GLLB-SC run on cristobalite-type BPO₄ finished: conduction-band effective mass = 0.61 m₀